Relaxed structures from a DFT study of F on O's site next to Ti on Ga's site in Ga2O3 (C2/m); on the O site with 3 Ga at a mean 1.91 Å and the Ga site with 6 O at a mean 2.00 Å

They can include metastable forms, forms that only their symmetry keeps from distorting, and reference structures, such as a clean host or a free molecule. Many lattices were held, and may come from another functional. Learned potentials proposed many of the starting structures, and made any amorphous part.

A supercell with the defect (1 F, 67 Ga, 101 O and 1 Ti atoms, charge +1, net moment 1 μB), relaxed in HSE06:
170
Lattice="-3.3507 -4.5598 -11.2842 -1.3888 -12.1593 5.641 -10.8679 6.0797 -5.6454" pbc="T T T"
Ga -13.511 1.52 -15.265
O -13.06 -4.561 -13.487
O -13.063 -1.519 -13.491
O -13.05 1.524 -13.492
Ga -10.18 -0.011 -12.953
Ga -10.175 -3.049 -12.941
O -9.191 -1.529 -12.653
O -9.186 -4.571 -12.635
Ga -13.416 -6.073 -12.323
Ga -13.403 -3.037 -12.336
Ga -13.395 0.004 -12.336
O -5.383 -4.567 -11.652
O -11.505 -6.081 -11.637
O -11.516 -3.047 -11.644
O -11.512 -0.006 -11.648
O -7.425 -6.085 -10.961
O -13.578 -7.599 -10.92
O -13.58 -4.564 -10.923
O -7.445 -3.055 -10.916
O -13.569 -1.523 -10.927
Ga -11.676 -10.65 -10.25
Ga -11.703 -7.61 -10.244
Ga -5.532 -6.082 -10.246
Ga -11.705 -4.549 -10.242
Ga -5.554 -3.049 -10.239
Ga -11.679 -1.519 -10.238
Ga -11.679 1.518 -10.237
O -9.773 -7.626 -9.875
O -3.633 -6.078 -9.909
O -9.78 -4.547 -9.887
O -9.765 -1.527 -9.9
O -9.771 1.516 -9.914
Ga -8.853 -6.083 -9.85
Ga -8.762 -9.156 -9.636
Ga -8.765 -3.035 -9.601
Ga -8.784 -0.002 -9.625
O -12.023 -12.163 -9.086
O -12.027 -9.128 -9.092
O -5.912 -7.59 -9.08
O -12.022 -6.079 -9.091
O -5.915 -4.574 -9.082
O -12.026 -3.039 -9.079
O -5.906 -1.534 -9.075
O -12.022 -0.001 -9.081
O -12.007 3.044 -9.083
F -8.316 -6.061 -7.992
O -8.323 -12.194 -7.855
O -8.327 -9.196 -7.862
O -8.318 0.014 -7.851
O -8.341 -3.041 -7.815
Ga -5.444 -13.679 -7.303
Ga -5.444 -10.64 -7.307
Ga -11.591 -9.14 -7.32
Ga -5.401 -7.596 -7.318
Ga -11.603 -6.069 -7.318
Ga -5.435 -4.553 -7.314
Ga -11.566 -3.035 -7.309
Ga -5.441 -1.521 -7.304
Ga -11.568 0.002 -7.306
Ga -11.555 3.041 -7.308
O -10.595 -7.595 -7.055
O -4.456 -12.159 -7.016
O -10.585 -10.647 -7.022
O -4.448 -9.124 -7.016
O -4.44 -6.068 -7.018
O -10.561 -4.571 -7.044
O -4.45 -3.04 -7.013
O -10.577 -1.518 -7.011
O -10.575 1.519 -7.016
O -10.569 4.562 -7.023
Ga -8.67 -13.7 -6.688
Ga -8.669 -10.697 -6.692
Ga -2.535 -3.039 -6.69
Ga -8.667 -1.476 -6.687
Ga -8.666 1.531 -6.686
Ti -8.696 -7.673 -6.644
Ga -8.723 -4.426 -6.535
O -6.78 -13.691 -6.003
O -6.775 -10.644 -5.999
O -12.9 -9.115 -6.008
O -6.775 -7.561 -6.043
O -12.905 -6.075 -6.008
O -6.804 -4.566 -6.037
O -6.781 -1.522 -6.002
O -6.777 1.519 -6.001
O -8.832 -12.177 -5.282
O -8.833 -9.179 -5.264
O -8.843 -6.002 -5.312
O -2.695 -4.557 -5.283
O -2.695 -1.519 -5.284
O -8.833 0.009 -5.278
O -8.827 3.041 -5.28
O -8.843 -2.993 -5.231
Ga -6.944 -12.176 -4.591
Ga -6.936 -9.153 -4.576
Ga -13.062 -7.599 -4.599
Ga -6.924 -6.065 -4.603
Ga -6.924 -3.015 -4.578
Ga -6.94 0.013 -4.595
Ga -6.941 3.037 -4.594
O -5.034 -15.208 -4.265
O -5.037 -12.167 -4.268
O -5.034 -9.121 -4.277
O -11.132 -7.594 -4.302
O -5.025 -6.081 -4.284
O -11.156 -4.544 -4.287
O -5.024 -3.042 -4.276
O -11.17 -1.501 -4.267
O -5.031 -0.003 -4.268
O -11.162 1.529 -4.267
Ga -4.051 -13.685 -3.976
Ga -4.053 -10.646 -3.979
Ga -10.178 -9.128 -3.965
Ga -4.038 -7.603 -3.986
Ga -10.174 -6.062 -3.979
Ga -4.034 -4.564 -3.993
Ga -4.035 -1.519 -3.996
Ga -10.173 0.011 -3.977
Ga -10.162 3.042 -3.982
Ga -10.203 -3.017 -3.944
O -7.293 -7.597 -3.47
O -7.284 -10.657 -3.428
O -7.268 -4.548 -3.448
O -7.283 -1.508 -3.437
O -7.283 1.519 -3.43
O -3.578 -13.68 -2.207
O -3.585 -10.644 -2.209
O -9.707 -9.115 -2.203
O -3.585 -7.604 -2.213
O -9.704 -6.071 -2.214
O -3.58 -4.569 -2.22
O -9.708 -3.032 -2.191
O -3.574 -1.526 -2.225
O -3.581 1.512 -2.213
Ga -6.825 -10.642 -1.654
Ga -6.833 -7.598 -1.683
Ga -6.823 -4.556 -1.665
Ga -6.835 -1.519 -1.673
O -5.841 -12.164 -1.369
O -5.842 -9.116 -1.391
O -5.84 -6.08 -1.394
O -11.964 -4.556 -1.381
O -5.837 -3.032 -1.358
Ga -3.928 -9.121 -1.054
Ga -10.05 -7.593 -1.05
Ga -3.927 -6.088 -1.057
Ga -3.907 -3.052 -1.083
Ga -3.909 -0.003 -1.078
Ga -3.932 -12.161 -1.048
Ga -10.057 -4.559 -1.044
O -2.034 -9.123 -0.368
O -8.164 -7.597 -0.377
O -2.04 -6.078 -0.366
O -8.162 -4.554 -0.367
O -2.032 -3.039 -0.368
O -4.09 -4.557 0.346
O -4.093 -10.639 0.358
O -4.093 -7.603 0.356
O -10.217 -6.078 0.354
Ga -2.208 -10.632 1.047
Ga -2.21 -7.592 1.046
Ga -2.202 -4.558 1.042
O -6.422 -9.128 1.361
O -6.418 -6.096 1.355
Ga -5.432 -10.643 1.654
Ga -5.431 -7.615 1.655
O -2.528 -12.159 2.2
O -2.542 -9.116 2.203
O -2.554 -6.072 2.203
Ga -2.078 -12.158 3.977
